First-principles data

Q: What does GGA-PBE give for Cs2HfI6 (cesium hafnium iodide) [Fm-3m, cubic] (remark: doubtful)?
A: The average electron effective mass is 1.11 m₀.

Q: What does r²SCAN give for Ba2SrTi3O9 [Amm2]?
A: The average electron effective mass is 0.73 m₀.

Task: estimate the GGA-PBE result for Li2ScYS4 [C2/m] (on the lattice of Li2ScBiS4).
Answer: average electron effective mass 0.58 m₀

Task: estimate the GGA-PBEsol result for Na2SiO3 [Cmc21, orthorhombic] (-1% biaxial strain in the (010) plane).
Answer: average electron effective mass 0.46 m₀

Task: estimate the DFT-LDA result for KLiTaNbO6 [R3].
Answer: average electron effective mass 1.27 m₀

Task: estimate the GGA-PBE result for a free-standing 2D crystal of PbBrI.
Answer: average electron effective mass 0.30 m₀

Q: What does GGA-PBE give for TaNb2PO10 [P-4, tetragonal] (remark: doubtful)?
A: The average electron effective mass is 1.63 m₀.

Task: estimate the GGA-PBE result for ordered CuAl0.5Ga0.5O2 [P-3m1, trigonal].
Answer: average electron effective mass 0.51 m₀

Q: What does vdW-DF-cx give for GaIn2BP4 [Pm] (remark: doubtful: the gap is so narrow that the bands may be inverted)?
A: The average electron effective mass is 0.14 m₀.

Task: estimate the BLYP result for ordered Mg0.5Zn0.5O [Cm, monoclinic] (+1.5% uniaxial strain along [010]).
Answer: average electron effective mass 0.27 m₀

Q: What does GGA-PBE give for YLuAl2O6 (yttrium lutetium aluminum oxide) [P-3m1, trigonal]?
A: The average electron effective mass is 0.39 m₀.

Task: estimate the GGA-PBEsol result for BaFe2TiO6 (barium iron titanium oxide) [R3, rhombohedral] (+2% uniaxial strain along [0001], other dimensions held) (remark: doubtful).
Answer: average electron effective mass 5.06 m₀

Q: What does mBJ give for KScAg4O4 (potassium scandium silver oxide) [I-4m2, tetragonal] (remark: doubtful)?
A: The average electron effective mass is 0.54 m₀.

Task: estimate the GGA-PBE result for Cu3NbS4 (copper niobium sulfide) [P-43m, cubic] (on the lattice of Cu3VS4).
Answer: average electron effective mass 1.24 m₀

Q: What does r2SCAN+D3(BJ) give for ordered BeI1.25Br0.75 [P1, triclinic] (at 0.5 GPa)?
A: The average electron effective mass is 0.86 m₀.

Q: What does vdW-DF-cx give for ordered Hg0.2Mg0.8Te [I-4, tetragonal]?
A: The average electron effective mass is 0.17 m₀.